Relaxed structures from a DFT study of the reaction O-H* + SiH(NMe2)3 → O-SiH(NMe2)2* + HNMe2 (first ligand exchange) on hydroxylated α-Al2O3(0001), with 5.1 terminal OH and 5.1 bridging OH per nm²

They can include metastable forms and reference structures, such as a clean host or a free molecule. Learned potentials proposed many of the starting structures, and made any amorphous part.

A slab (Al56C4H40N2O98Si), relaxed in r2SCAN+rVV10 with the first 56 atoms held:
201
Lattice="12.5758 0 0 -6.2879 10.891 0 0 0 30" pbc="T T F"
H 12.078 0.426 6
H 7.579 1.984 6.002
H 3.086 3.545 6.004
H -1.402 5.098 6.001
H 6.686 6.653 6.001
H 2.189 8.203 6
H -2.3 9.76 6
O 7.993 1.371 6.608
O 3.509 2.935 6.607
O -0.982 4.489 6.608
O 7.103 6.043 6.608
O 2.608 7.594 6.608
O -1.886 9.149 6.608
O 6.199 10.703 6.608
H 1.772 1.181 8.071
H 9.855 2.739 8.071
H 5.36 4.297 8.069
H 0.868 5.855 8.068
H -3.622 7.409 8.069
H 4.464 8.963 8.069
H -0.028 10.52 8.068
Al 7.934 1.521 8.303
Al 3.443 3.078 8.303
Al -1.048 4.633 8.303
Al 7.036 6.189 8.303
Al 2.545 7.744 8.303
Al -1.947 9.3 8.302
Al 6.138 10.855 8.303
O 1.209 1.086 8.858
O 9.293 2.642 8.858
O 4.803 4.198 8.859
O 0.311 5.755 8.858
O -4.18 7.31 8.858
O 3.904 8.866 8.857
O -0.588 10.422 8.857
O 10.981 0.625 9.012
O 3.784 1.529 9.037
O 6.489 2.181 9.012
O -0.707 3.085 9.038
O 1.997 3.737 9.011
O 7.378 4.64 9.038
O -2.493 5.293 9.012
O 2.887 6.196 9.038
O 5.591 6.848 9.012
O -1.605 7.752 9.038
O 1.1 8.405 9.012
O 6.479 9.307 9.038
O -3.392 9.96 9.012
O 1.988 10.864 9.038
Al 5.336 1.127 9.858
Al 0.844 2.683 9.858
Al 8.929 4.239 9.858
Al 4.438 5.794 9.858
Al -0.054 7.351 9.858
Al -4.545 8.906 9.858
Al 3.539 10.462 9.858
Al 2.732 0.521 10.204
Al 10.817 2.076 10.204
Al 6.325 3.632 10.202
Al 1.834 5.188 10.202
Al -2.657 6.744 10.201
Al 5.426 8.301 10.202
Al 0.936 9.856 10.202
O 4.305 0.079 11.098
O 6.746 0.548 11.129
O 9.608 0.964 11.142
O -0.186 1.635 11.102
O 2.254 2.103 11.131
O 5.116 2.519 11.141
O 7.899 3.189 11.097
O 10.34 3.659 11.129
O 0.624 4.075 11.142
O 3.405 4.746 11.098
O 5.846 5.214 11.125
O 8.709 5.631 11.137
O -1.085 6.303 11.097
O 1.356 6.772 11.128
O 4.216 7.188 11.138
O 6.998 7.861 11.095
O -3.135 8.329 11.127
O -0.273 8.744 11.139
O 2.508 9.415 11.098
O 4.95 9.884 11.13
O -4.766 10.3 11.142
Al 7.17 6.229 11.945
Al 12.56 0.004 11.961
Al 8.069 1.559 11.955
Al 3.577 3.115 11.956
Al -0.913 4.673 11.955
Al 2.68 7.785 11.953
Al -1.811 9.34 11.953
Al 5.405 1.031 12.462
Al 0.913 2.586 12.466
Al 8.999 4.141 12.459
Al 4.505 5.698 12.459
Al 0.018 7.254 12.46
Al -4.476 8.813 12.459
Al 3.611 10.367 12.464
O 8.36 0.071 13.278
O 11.222 0.489 13.294
O 1.088 0.955 13.331
O 3.867 1.626 13.278
O 6.73 2.043 13.288
O 9.172 2.513 13.324
O -0.626 3.182 13.283
O 2.237 3.599 13.292
O 4.678 4.067 13.318
O 7.459 4.735 13.268
O -2.253 5.155 13.285
O 0.187 5.624 13.32
O 2.967 6.293 13.274
O 5.829 6.709 13.278
O 8.272 7.18 13.305
O -1.521 7.853 13.271
O 1.34 8.268 13.288
O 3.783 8.735 13.319
O 6.565 9.409 13.281
O -3.153 9.825 13.29
O -0.709 10.291 13.321
Al 2.661 0.513 14.227
Al 10.742 2.072 14.227
Al 6.25 3.626 14.212
Al 1.758 5.182 14.221
Al -2.733 6.744 14.204
Al 5.355 8.291 14.222
Al 0.863 9.849 14.221
Al 7.236 6.132 14.535
Al 8.14 1.465 14.555
Al 3.648 3.022 14.556
Al -0.848 4.579 14.557
Al 2.75 7.687 14.55
Al -1.741 9.245 14.552
Al -6.229 10.799 14.566
O 6.987 0.413 15.407
O 9.689 1.06 15.385
O 2.495 1.968 15.41
O 5.2 2.615 15.377
O -2.006 3.534 15.417
O 0.703 4.173 15.379
O 6.091 5.077 15.397
O 8.789 5.737 15.359
O 1.597 6.636 15.404
O 4.294 7.279 15.376
O -2.896 8.194 15.396
O -0.193 8.837 15.383
O 5.189 9.748 15.408
O -4.677 10.388 15.407
O 6.856 7.722 15.52
O -0.311 1.507 15.576
O 7.772 3.058 15.568
O 3.286 4.615 15.572
O -1.212 6.178 15.557
O 2.382 9.283 15.56
O -2.104 10.841 15.561
Al 5.543 1.071 16.118
Al 1.052 2.631 16.123
Al 9.117 4.196 16.106
Al 4.651 5.738 16.119
Al 0.152 7.289 16.116
Al -4.353 8.819 16.117
Al 3.743 10.402 16.118
H 7.201 2.96 16.348
H -1.777 6.093 16.342
H 6.337 7.617 16.337
H -2.664 10.741 16.348
H 11.707 1.409 16.366
H 2.737 4.504 16.367
H 1.831 9.179 16.353
O 5.481 1.223 17.812
O 1.014 2.797 17.815
O 9.047 4.322 17.793
O 4.641 5.884 17.816
O 0.097 7.398 17.816
O -4.492 8.754 17.81
O 3.677 10.528 17.815
H -4.298 7.923 18.269
H 5.912 0.623 18.419
H 1.446 2.204 18.428
H 5.162 5.299 18.371
H 0.572 6.8 18.391
H 4.118 9.918 18.406
H 9.669 2.197 18.983
H 6.864 4.508 19.056
Si 8.345 4.687 19.198
H -1.979 6.317 19.368
N 8.509 6.354 19.642
H -2.636 7.898 19.79
C -2.725 6.824 19.982
C 9.539 2.328 20.055
H 6.489 6.625 20.163
H 7.475 8.088 20.245
H 8.845 1.554 20.412
N 9.064 3.664 20.36
C 7.473 7.01 20.435
H 10.51 2.148 20.534
H -2.48 6.644 21.038
H 7.618 6.863 21.515
C 8.875 3.885 21.777
H 8.51 4.895 21.967
H 8.155 3.179 22.214
H 9.822 3.765 22.319

A slab (Al56C4H40N2O98Si), relaxed in r2SCAN+rVV10 with the first 56 atoms held:
201
Lattice="12.5758 0 0 -6.2879 10.891 0 0 0 30" pbc="T T F"
H 12.078 0.426 6
H 7.579 1.984 6.002
H 3.086 3.545 6.004
H -1.402 5.098 6.001
H 6.686 6.653 6.001
H 2.189 8.203 6
H -2.3 9.76 6
O 7.993 1.371 6.608
O 3.509 2.935 6.607
O -0.982 4.489 6.608
O 7.103 6.043 6.608
O 2.608 7.594 6.608
O -1.886 9.149 6.608
O 6.199 10.703 6.608
H 1.772 1.181 8.071
H 9.855 2.739 8.071
H 5.36 4.297 8.069
H 0.868 5.855 8.068
H -3.622 7.409 8.069
H 4.464 8.963 8.069
H -0.028 10.52 8.068
Al 7.934 1.521 8.303
Al 3.443 3.078 8.303
Al -1.048 4.633 8.303
Al 7.036 6.189 8.303
Al 2.545 7.744 8.303
Al -1.947 9.3 8.302
Al 6.138 10.855 8.303
O 1.209 1.086 8.858
O 9.293 2.642 8.858
O 4.803 4.198 8.859
O 0.311 5.755 8.858
O -4.18 7.31 8.858
O 3.904 8.866 8.857
O -0.588 10.422 8.857
O 10.981 0.625 9.012
O 3.784 1.529 9.037
O 6.489 2.181 9.012
O -0.707 3.085 9.038
O 1.997 3.737 9.011
O 7.378 4.64 9.038
O -2.493 5.293 9.012
O 2.887 6.196 9.038
O 5.591 6.848 9.012
O -1.605 7.752 9.038
O 1.1 8.405 9.012
O 6.479 9.307 9.038
O -3.392 9.96 9.012
O 1.988 10.864 9.038
Al 5.336 1.127 9.858
Al 0.844 2.683 9.858
Al 8.929 4.239 9.858
Al 4.438 5.794 9.858
Al -0.054 7.351 9.858
Al -4.545 8.906 9.858
Al 3.539 10.462 9.858
Al 2.732 0.522 10.204
Al 10.817 2.076 10.203
Al 6.325 3.632 10.203
Al 1.835 5.187 10.204
Al -2.658 6.744 10.201
Al 5.427 8.3 10.203
Al 0.935 9.856 10.201
O 4.304 0.081 11.097
O 6.745 0.547 11.126
O 9.608 0.964 11.14
O -0.187 1.637 11.099
O 2.255 2.106 11.133
O 5.116 2.52 11.141
O 7.899 3.19 11.096
O 10.34 3.659 11.129
O 0.625 4.075 11.144
O 3.407 4.745 11.101
O 5.847 5.215 11.13
O 8.71 5.632 11.138
O -1.085 6.302 11.097
O 1.356 6.771 11.127
O 4.218 7.187 11.14
O 6.999 7.858 11.097
O -3.137 8.327 11.126
O -0.275 8.743 11.139
O 2.508 9.414 11.095
O 4.95 9.885 11.128
O -4.766 10.3 11.14
Al 12.561 0.007 11.955
Al 8.068 1.558 11.951
Al 3.58 3.116 11.964
Al -0.914 4.673 11.955
Al 7.172 6.227 11.953
Al 2.68 7.784 11.951
Al -1.814 9.34 11.951
Al 5.403 1.029 12.461
Al 0.916 2.59 12.466
Al 9 4.14 12.459
Al 4.508 5.699 12.466
Al 0.015 7.254 12.458
Al -4.479 8.812 12.461
Al 3.611 10.366 12.461
O 8.358 0.068 13.273
O 11.22 0.49 13.291
O 1.085 0.96 13.32
O 3.87 1.631 13.282
O 6.729 2.039 13.282
O 9.174 2.51 13.32
O -0.625 3.183 13.284
O 2.241 3.605 13.302
O 4.681 4.066 13.327
O 7.466 4.738 13.269
O -2.253 5.153 13.288
O 0.186 5.625 13.32
O 2.964 6.29 13.273
O 5.835 6.712 13.288
O 8.273 7.18 13.317
O -1.525 7.85 13.271
O 1.337 8.265 13.285
O 3.78 8.735 13.313
O 6.559 9.405 13.276
O -3.154 9.823 13.281
O -0.711 10.289 13.316
Al 2.658 0.516 14.222
Al 10.742 2.071 14.224
Al 6.258 3.621 14.212
Al 1.755 5.187 14.219
Al -2.732 6.74 14.209
Al 5.35 8.294 14.224
Al 0.859 9.845 14.217
Al 8.139 1.455 14.547
Al 2.748 7.686 14.545
Al -1.75 9.241 14.547
Al 3.657 3.028 14.574
Al -0.847 4.578 14.557
Al 7.246 6.134 14.551
Al -6.237 10.803 14.554
O 6.986 0.407 15.402
O 9.689 1.056 15.382
O 2.495 1.973 15.409
O 5.208 2.603 15.394
O -2 3.53 15.422
O 0.708 4.178 15.382
O 6.101 5.066 15.387
O 8.801 5.724 15.376
O 1.596 6.636 15.405
O 4.291 7.278 15.358
O -2.905 8.189 15.401
O -0.2 8.838 15.379
O 5.187 9.749 15.405
O -4.69 10.395 15.367
O 7.768 3.047 15.536
O 2.377 9.281 15.55
O -2.125 10.831 15.541
O -0.31 1.511 15.576
O 3.321 4.621 15.63
O -1.21 6.18 15.554
O 6.877 7.712 15.592
Al 5.53 1.04 16.109
Al 1.053 2.633 16.123
Al 9.109 4.165 16.103
Al 4.693 5.765 16.137
Al 0.15 7.294 16.113
Al -4.347 8.858 16.121
Al 3.739 10.396 16.118
H 7.203 2.958 16.321
H -1.793 6.108 16.326
H 1.835 9.178 16.35
H 11.697 1.416 16.359
H 2.738 4.5 16.398
H 6.337 7.567 16.394
H -2.65 10.716 16.353
O 5.404 1.056 17.808
O 1.042 2.822 17.816
O 8.921 4.182 17.792
O 4.939 6.084 17.79
O 0.092 7.421 17.812
O -4.353 9.104 17.806
O 3.635 10.486 17.813
H 5.662 5.668 18.292
H 5.818 0.398 18.365
H 1.448 2.195 18.415
H 0.533 6.804 18.394
H -4.017 8.453 18.423
H 4.079 9.872 18.397
H -3.788 6.564 18.64
H 6.817 2.975 18.71
Si 8.622 5.144 19.059
H 5.291 3.664 19.264
C 6.36 3.581 19.489
N 6.983 4.897 19.549
H -1.533 6.406 19.643
H -0.803 4.804 19.882
C -1.534 5.522 20.285
H 6.456 3.032 20.437
N 9.707 4.958 20.364
H 5.413 5.826 20.597
C 6.498 5.696 20.67
H 6.957 6.686 20.654
H 10.278 2.983 20.906
C 9.628 3.804 21.239
H 8.605 3.427 21.28
H -1.19 5.829 21.279
H 6.725 5.23 21.638
H 9.927 4.076 22.258

A slab (Al56C4H40N2O98Si), relaxed in r2SCAN+rVV10 with the first 56 atoms held:
201
Lattice="12.5758 0 0 -6.2879 10.891 0 0 0 30" pbc="T T F"
H 12.078 0.426 6
H 7.579 1.984 6.002
H 3.086 3.545 6.004
H -1.402 5.098 6.001
H 6.686 6.653 6.001
H 2.189 8.203 6
H -2.3 9.76 6
O 7.993 1.371 6.608
O 3.509 2.935 6.607
O -0.982 4.489 6.608
O 7.103 6.043 6.608
O 2.608 7.594 6.608
O -1.886 9.149 6.608
O 6.199 10.703 6.608
H 1.772 1.181 8.071
H 9.855 2.739 8.071
H 5.36 4.297 8.069
H 0.868 5.855 8.068
H -3.622 7.409 8.069
H 4.464 8.963 8.069
H -0.028 10.52 8.068
Al 7.934 1.521 8.303
Al 3.443 3.078 8.303
Al -1.048 4.633 8.303
Al 7.036 6.189 8.303
Al 2.545 7.744 8.303
Al -1.947 9.3 8.302
Al 6.138 10.855 8.303
O 1.209 1.086 8.858
O 9.293 2.642 8.858
O 4.803 4.198 8.859
O 0.311 5.755 8.858
O -4.18 7.31 8.858
O 3.904 8.866 8.857
O -0.588 10.422 8.857
O 10.981 0.625 9.012
O 3.784 1.529 9.037
O 6.489 2.181 9.012
O -0.707 3.085 9.038
O 1.997 3.737 9.011
O 7.378 4.64 9.038
O -2.493 5.293 9.012
O 2.887 6.196 9.038
O 5.591 6.848 9.012
O -1.605 7.752 9.038
O 1.1 8.405 9.012
O 6.479 9.307 9.038
O -3.392 9.96 9.012
O 1.988 10.864 9.038
Al 5.336 1.127 9.858
Al 0.844 2.683 9.858
Al 8.929 4.239 9.858
Al 4.438 5.794 9.858
Al -0.054 7.351 9.858
Al -4.545 8.906 9.858
Al 3.539 10.462 9.858
Al 2.731 0.522 10.203
Al 10.817 2.076 10.203
Al 6.325 3.632 10.202
Al 1.835 5.188 10.204
Al -2.658 6.744 10.2
Al 5.427 8.3 10.203
Al 0.936 9.856 10.202
O 4.304 0.081 11.096
O 6.746 0.548 11.127
O 9.607 0.963 11.141
O -0.187 1.637 11.1
O 2.255 2.106 11.133
O 5.116 2.52 11.141
O 7.899 3.189 11.096
O 10.34 3.659 11.128
O 0.625 4.075 11.143
O 3.407 4.746 11.102
O 5.846 5.215 11.129
O 8.71 5.632 11.136
O -1.084 6.303 11.096
O 1.358 6.772 11.129
O 4.217 7.187 11.141
O 6.998 7.859 11.096
O -3.137 8.327 11.123
O -0.273 8.744 11.138
O 2.508 9.415 11.099
O 4.949 9.884 11.13
O -4.768 10.3 11.139
Al 7.171 6.227 11.949
Al -1.814 9.339 11.946
Al 12.56 0.006 11.957
Al 8.068 1.56 11.952
Al 3.58 3.115 11.963
Al -0.913 4.673 11.954
Al 2.681 7.784 11.955
Al 5.404 1.031 12.461
Al 0.916 2.588 12.467
Al 9 4.14 12.457
Al 4.508 5.696 12.467
Al 0.018 7.255 12.458
Al -4.48 8.813 12.458
Al 3.61 10.366 12.463
O 8.358 0.069 13.282
O 11.219 0.491 13.293
O 1.086 0.957 13.323
O 3.869 1.631 13.28
O 6.729 2.039 13.288
O 9.176 2.51 13.318
O -0.624 3.183 13.285
O 2.239 3.604 13.3
O 4.682 4.064 13.328
O 7.465 4.738 13.267
O -2.252 5.154 13.283
O 0.189 5.626 13.321
O 2.967 6.292 13.281
O 5.831 6.714 13.287
O 8.272 7.182 13.308
O -1.522 7.852 13.267
O 1.338 8.266 13.29
O 3.781 8.735 13.321
O 6.558 9.406 13.278
O -3.155 9.821 13.276
O -0.706 10.291 13.314
Al 2.66 0.511 14.228
Al 10.742 2.074 14.226
Al 6.259 3.62 14.225
Al 1.758 5.186 14.225
Al -2.731 6.744 14.2
Al 5.351 8.293 14.23
Al 0.859 9.851 14.222
Al 8.139 1.461 14.55
Al 7.241 6.137 14.539
Al -1.747 9.244 14.538
Al 3.654 3.024 14.569
Al -0.845 4.581 14.554
Al 2.747 7.688 14.554
Al -6.237 10.802 14.555
O 6.984 0.42 15.424
O 9.687 1.064 15.39
O 2.493 1.973 15.409
O 5.202 2.605 15.402
O -2.001 3.539 15.422
O 0.705 4.178 15.386
O 6.099 5.073 15.382
O 8.797 5.741 15.362
O 1.592 6.641 15.415
O 4.29 7.28 15.378
O -2.897 8.193 15.395
O -0.199 8.845 15.381
O 5.185 9.752 15.409
O -4.695 10.39 15.38
O 7.774 3.057 15.526
O -1.215 6.181 15.544
O -2.135 10.835 15.505
O -0.314 1.511 15.571
O 3.305 4.622 15.607
O 6.872 7.718 15.571
O 2.376 9.288 15.558
Al 5.512 1.041 16.118
Al 1.051 2.63 16.12
Al 9.108 4.193 16.087
Al 4.682 5.75 16.129
Al 0.14 7.296 16.113
Al -4.342 8.845 16.115
Al 3.738 10.403 16.119
H -1.782 6.106 16.327
H -2.615 10.719 16.344
H 11.704 1.41 16.36
H 7.272 2.902 16.351
H 2.737 4.501 16.386
H 6.354 7.57 16.383
H 1.822 9.192 16.35
O 5.178 0.912 17.789
O 1.015 2.788 17.817
O 8.95 4.276 17.781
O 4.891 5.948 17.808
O 0.014 7.412 17.809
O -4.385 8.955 17.814
O 3.662 10.507 17.82
H 7.389 2.354 18.15
H 5.56 5.401 18.248
H 5.715 0.395 18.389
H 1.448 2.169 18.404
H 0.397 6.78 18.417
H -3.851 8.412 18.39
H 4.102 9.876 18.389
H -1.67 3.079 18.833
Si 8.107 3.455 18.887
H 5.383 2.803 19.402
H 10.728 1.508 19.635
N 6.796 4.352 19.567
C 10.592 2.591 19.755
C 5.585 3.676 20.025
H 4.726 4.351 19.952
H 8.037 5.992 19.995
N 9.215 2.931 20.07
H 6.315 6.267 20.299
C 7.121 5.529 20.366
H -1.317 2.935 20.555
H 5.662 3.354 21.074
H 8.811 1.256 21.309
C 8.763 2.354 21.319
H 7.269 5.279 21.426
H 7.733 2.647 21.529
H 9.386 2.705 22.152

A slab (Al56C4H40N2O98Si), relaxed in r2SCAN+rVV10 with the first 56 atoms held:
201
Lattice="12.5758 0 0 -6.2879 10.891 0 0 0 30" pbc="T T F"
H 12.078 0.426 6.001
H 7.579 1.984 6.002
H 3.086 3.545 6.004
H -1.402 5.098 6.001
H 6.686 6.653 6.001
H 2.189 8.203 6
H -2.3 9.76 6
O 7.993 1.37 6.608
O 3.509 2.935 6.608
O -0.982 4.489 6.608
O 7.103 6.042 6.608
O 2.608 7.594 6.608
O -1.886 9.149 6.608
O 6.199 10.703 6.608
H 1.772 1.181 8.071
H 9.855 2.739 8.071
H 5.36 4.297 8.069
H 0.868 5.855 8.068
H -3.622 7.409 8.068
H 4.464 8.963 8.068
H -0.028 10.52 8.068
Al 7.934 1.521 8.303
Al 3.443 3.078 8.302
Al -1.048 4.634 8.303
Al 7.036 6.189 8.303
Al 2.545 7.744 8.302
Al -1.947 9.3 8.302
Al 6.138 10.856 8.303
O 1.209 1.086 8.858
O 9.294 2.642 8.858
O 4.803 4.198 8.859
O 0.311 5.755 8.858
O -4.18 7.31 8.858
O 3.904 8.866 8.857
O -0.588 10.422 8.856
O 10.981 0.625 9.012
O 3.784 1.529 9.038
O 6.489 2.181 9.012
O -0.707 3.085 9.038
O 1.997 3.737 9.012
O 7.378 4.64 9.038
O -2.493 5.293 9.012
O 2.887 6.196 9.038
O 5.591 6.848 9.012
O -1.605 7.752 9.038
O 1.1 8.405 9.012
O 6.479 9.307 9.038
O -3.392 9.96 9.012
O 1.988 10.864 9.038
Al 5.336 1.127 9.858
Al 0.844 2.683 9.858
Al 8.929 4.239 9.858
Al 4.438 5.794 9.858
Al -0.054 7.351 9.858
Al -4.545 8.906 9.858
Al 3.54 10.462 9.858
Al 2.731 0.521 10.2
Al 10.816 2.08 10.205
Al 6.326 3.631 10.201
Al 1.833 5.188 10.202
Al -2.654 6.743 10.206
Al 5.427 8.299 10.2
Al 0.936 9.855 10.202
O 4.303 0.079 11.094
O 6.746 0.547 11.123
O 9.606 0.966 11.14
O -0.19 1.639 11.1
O 2.251 2.103 11.125
O 5.116 2.519 11.137
O 7.9 3.193 11.096
O 10.343 3.667 11.142
O 0.623 4.076 11.147
O 3.408 4.743 11.093
O 5.851 5.214 11.127
O 8.714 5.631 11.147
O -1.087 6.301 11.108
O 1.353 6.77 11.128
O 4.22 7.187 11.134
O 7.001 7.857 11.098
O -3.135 8.328 11.129
O -0.276 8.741 11.142
O 2.508 9.413 11.095
O 4.949 9.884 11.126
O -4.766 10.299 11.138
Al 8.067 1.562 11.948
Al 3.577 3.111 11.948
Al 2.679 7.78 11.947
Al 12.56 0.006 11.95
Al -0.909 4.674 11.983
Al 7.174 6.226 11.954
Al -1.813 9.342 11.951
Al 5.406 1.028 12.457
Al 0.905 2.59 12.462
Al 9.007 4.149 12.469
Al 4.512 5.693 12.454
Al 0.009 7.258 12.468
Al -4.476 8.806 12.459
Al 3.608 10.366 12.46
O 8.357 0.063 13.274
O 11.219 0.491 13.284
O 1.082 0.958 13.315
O 3.865 1.626 13.267
O 6.73 2.039 13.276
O 9.177 2.516 13.323
O -0.622 3.194 13.3
O 2.238 3.596 13.281
O 4.684 4.064 13.316
O 7.463 4.737 13.279
O -2.252 5.166 13.333
O 0.183 5.625 13.331
O 2.977 6.292 13.255
O 5.833 6.707 13.282
O 8.273 7.181 13.328
O -1.536 7.844 13.287
O 1.34 8.267 13.287
O 3.785 8.732 13.308
O 6.562 9.407 13.269
O -3.158 9.824 13.285
O -0.716 10.292 13.31
Al 2.653 0.518 14.208
Al 10.747 2.076 14.23
Al 6.254 3.616 14.218
Al 1.768 5.172 14.195
Al 5.354 8.294 14.204
Al 0.856 9.845 14.233
Al -2.737 6.75 14.262
Al 8.139 1.452 14.538
Al 3.651 3.015 14.546
Al 7.231 6.133 14.548
Al 2.762 7.69 14.538
Al -1.765 9.251 14.543
Al 6.33 10.8 14.545
Al -0.837 4.612 14.614
O -0.227 8.847 15.349
O 6.984 0.412 15.399
O 9.681 1.053 15.374
O 2.497 1.964 15.398
O 5.194 2.608 15.378
O -1.991 3.532 15.441
O 0.724 4.159 15.399
O 6.088 5.076 15.411
O 8.778 5.737 15.396
O 1.619 6.602 15.355
O 4.307 7.274 15.37
O -2.917 8.213 15.428
O 5.179 9.742 15.391
O -4.691 10.407 15.374
O 7.754 3.047 15.514
O 3.289 4.604 15.548
O 6.86 7.726 15.547
O -2.116 10.848 15.55
O -0.325 1.496 15.561
O 2.378 9.245 15.595
O -1.152 6.189 15.718
Al 5.541 1.062 16.112
Al 1.048 2.599 16.114
Al 9.101 4.164 16.067
Al 4.635 5.728 16.107
Al 0.232 7.344 16.083
Al -4.38 8.86 16.114
Al 3.725 10.391 16.113
H 7.247 2.94 16.337
H 2.706 4.513 16.319
H 6.274 7.653 16.319
H -2.677 10.756 16.336
H 11.71 1.365 16.359
H 1.887 8.991 16.425
H -1.641 6.095 16.62
O 0.885 7.934 17.591
O 5.476 1.167 17.814
O 0.994 2.664 17.82
O 8.807 4.074 17.755
O 4.527 5.881 17.806
O -4.56 9.033 17.804
O 3.787 10.588 17.807
H 1.534 7.4 18.055
H -1.046 4.061 18.249
H 0.088 5.402 18.273
H 5.993 0.59 18.375
H 1.413 1.997 18.362
H 4.9 5.239 18.409
N -1.959 5.974 18.374
H -4.495 8.302 18.418
H 4.274 9.993 18.376
C -0.858 5.041 18.686
Si 9.06 5.242 18.825
H 8.089 6.369 18.775
H -2.489 7.989 18.765
H -0.771 7.638 18.928
C -1.77 7.244 19.108
H 9.701 2.719 19.794
H -0.721 4.916 19.767
H -1.894 7.104 20.192
N 8.997 4.604 20.398
C 9.453 3.261 20.708
H 8.67 2.698 21.23
H 8.237 6.355 21.264
H 10.342 3.278 21.353
C 8.63 5.38 21.561
H 7.853 4.868 22.141
H -3.091 5.55 22.23
